Calculated properties

SiH3F adsorbed on Si/Ti-terminated Ti5Si3(0001) was studied in detailed balance with unit sticking on rev-vdW-DF2 (remark: this method missed its lab check on binding energies; the program warned about an electronic state), where its log10 of the thermal desorption rate constant k_des in s⁻¹ at 200 °C equals -9.6, its log10 of the thermal desorption rate constant k_des in s⁻¹ at 300 °C equals -5.0 and its log10 of the thermal desorption rate constant k_des in s⁻¹ at 400 °C equals -1.8. Mo(110) with adsorbed SiH4 was studied in detailed balance with unit sticking on rev-vdW-DF2 (remark: this method missed its lab check on binding energies; some starts fell apart, so it may be short-lived), where its log10 of the thermal desorption rate constant k_des in s⁻¹ at 200 °C equals -10.3, its log10 of the thermal desorption rate constant k_des in s⁻¹ at 300 °C equals -5.7 and its log10 of the thermal desorption rate constant k_des in s⁻¹ at 400 °C equals -2.6. SiH3F adspecies on the Si termination of tetragonal MoSi2(112) was studied in detailed balance with unit sticking on rev-vdW-DF2 (remark: this method missed its lab check on binding energies), where its log10 of the thermal desorption rate constant k_des in s⁻¹ at 200 °C equals 12.2, its log10 of the thermal desorption rate constant k_des in s⁻¹ at 300 °C equals 12.6 and its log10 of the thermal desorption rate constant k_des in s⁻¹ at 400 °C equals 12.8. CH3CH2CH3 on the mixed nickel/silicon-terminated NiSi (111) surface was studied in detailed balance with unit sticking on rev-vdW-DF2 (remark: this method missed its lab check on binding energies), where its log10 of the thermal desorption rate constant k_des in s⁻¹ at 200 °C equals 11.8, its log10 of the thermal desorption rate constant k_des in s⁻¹ at 300 °C equals 12.3 and its log10 of the thermal desorption rate constant k_des in s⁻¹ at 400 °C equals 12.6.